Q: What does optB88-vdW give for CaIn$_{2}$Ir$_{4}$Sn$_{4}$ (I$\bar{4}$2m) (remark: doubtful: it includes the strain energy of another functional's geometry)?
A: The energy of formation is -0.2 eV/atom.

Q: What does SCAN+rVV10 give for Sn2TaSe6 (R-3)?
A: The energy of formation is -0.5 eV/atom.

Q: What does r2SCAN+SOC give for Rh2Al5 (P63/mmc)?
A: The energy of formation is -0.8 eV/atom.

Task: estimate the HSE06 result for MoZn$_{3}$ (P6$_{3}$/mmc) (remark: doubtful: it includes the strain energy of another functional's geometry).
Answer: energy of formation 0.0 eV/atom

Q: What does vdW-DF2 give for Re3S3Se2Te (Cm) (remark: doubtful: it includes the strain energy of another functional's geometry)?
A: The energy of formation is -0.1 eV/atom.

Q: What does LDA give for Sc6RuGa2 (P-62m) (remark: doubtful: it includes the strain energy of another functional's geometry)?
A: The energy of formation is -0.5 eV/atom.

Q: What does r2SCAN+D3(BJ) give for Y2Sc4Sn3O2 (I4/mmm)?
A: The energy of formation is -1.8 eV/atom.

Q: What does MACE-MPA-0 (machine-learned potential) give for Mg$_{2}$CdZn$_{2}$Se$_{5}$ (Imm2)?
A: The energy of formation is -0.9 eV/atom.

Q: What does r2SCAN give for Ta$_{2}$Mo (I4/mmm)?
A: The energy of formation is -0.2 eV/atom.

Task: estimate the r2SCAN result for CsHS$_{2}$O$_{7}$ (P$\bar{1}$).
Answer: energy of formation -1.5 eV/atom

Task: estimate the HSE06 result for TiC$_{2}$O$_{6}$ (P2$_{1}$/c).
Answer: energy of formation -1.9 eV/atom

Q: What does LDA give for InAlS2 (Ima2) (remark: doubtful: it includes the strain energy of another functional's geometry)?
A: The energy of formation is -0.8 eV/atom.

Task: estimate the LDA result for LaO$_{3}$ (Cmcm) (remark: doubtful: it includes the strain energy of another functional's geometry).
Answer: energy of formation -2.5 eV/atom

Task: estimate the LDA result for CoAlGe (P4/nmm) (remark: doubtful: it includes the strain energy of another functional's geometry).
Answer: energy of formation -0.3 eV/atom

Q: What does LDA give for CsUTiTe$_{5}$ (Pmma) (remark: doubtful: it includes the strain energy of another functional's geometry)?
A: The energy of formation is -0.8 eV/atom.

Q: What does r2SCAN+rVV10 give for Ba$_{4}$Ag$_{2}$O (P2$_{1}$/m) (remark: doubtful: it includes the strain energy of another functional's geometry)?
A: The energy of formation is -0.9 eV/atom.

Q: What does PET-OMAD-S (machine-learned potential) give for Pb$_{4}$SnS$_{5}$ (C2/m)?
A: The energy of formation is -0.5 eV/atom.

Q: What does LDA give for Cu$_{2}$SnS$_{3}$ (Cmc2$_{1}$) (remark: doubtful: it includes the strain energy of another functional's geometry)?
A: The energy of formation is -0.4 eV/atom.
Experiment gives Cu2SnS3 (phase not stated) a formation enthalpy of -263.79 kJ/mol (298 K, from measured reaction enthalpy plus reference data).

Q: What does PET-OMat-S (machine-learned potential) give for OsAl$_{2}$B$_{2}$ (P4/mbm)?
A: The energy of formation is -0.2 eV/atom.

Q: What does r2SCAN give for VW$_{2}$CN$_{2}$ (P$\bar{6}$m2)?
A: The energy of formation is -0.7 eV/atom.

Q: What does HSE06 give for B19 TiAu (Pmma) (remark: doubtful: it includes the strain energy of another functional's geometry)?
A: The energy of formation is -0.5 eV/atom.

Task: estimate the LDA result for Mn$_{4}$Co$_{8}$Zn$_{3}$In (Pm$\bar{3}$m).
Answer: energy of formation 0.0 eV/atom

Q: What does r2SCAN give for Ca3Zn4 (Immm)?
A: The energy of formation is -0.3 eV/atom.

Task: estimate the optB88-vdW result for a sheet of Hf$_{2}$SnS$_{6}$ (P$\bar{3}$1m) (1 layer) (remark: doubtful: it includes the strain energy of another functional's geometry).
Answer: energy of formation -1.2 eV/atom

Q: What does PET-MAD-S 1.6 (machine-learned potential) give for Au$_{3}$CuIn (P2$_{1}$/c)?
A: The energy of formation is -0.1 eV/atom.

Task: estimate the SevenNet-0 (machine-learned potential) result for K2LiRhF6 (Fm-3m).
Answer: energy of formation -2.4 eV/atom

Task: estimate the r2SCAN+rVV10 result for La$_{4}$HfTi$_{2}$O$_{12}$ (R$\bar{3}$) (remark: doubtful: it includes the strain energy of another functional's geometry).
Answer: energy of formation -3.8 eV/atom

Task: estimate the PBEsol result for InAl5P2Bi3As (P1).
Answer: energy of formation -0.1 eV/atom

Q: What does SevenNet-l3i5 (machine-learned potential) give for UAl$_{4}$ (Imma) (remark: not the ground state)?
A: The energy of formation is -0.1 eV/atom.
Measurements on it find a formation enthalpy of -129.7 kJ/mol.

Task: estimate the BEEF-vdW result for CoNi2Cu (R-3m) (remark: doubtful: it includes the strain energy of another functional's geometry).
Answer: energy of formation 0.0 eV/atom

Q: What does PET-OMAD-S (machine-learned potential) give for LaAgZn2 (Pnma)?
A: The energy of formation is -0.3 eV/atom.

Task: estimate the vdW-DF2 result for W2Mo3S4Se6 (Cm) (remark: doubtful: it includes the strain energy of another functional's geometry).
Answer: energy of formation -0.6 eV/atom